{"compound": "transition state of the gas-phase oxygen transfer WOCl4 + CO → WCl4 + CO2", "system": "on the S = 1 surface", "method": "ωB97X-D3(BJ)", "magnitude of ν_imag [cm-1]": 151, "Hirshfeld fragment charge (first reactant) [e]": -0.08, "fragment spin population of reactant 1": 1.83}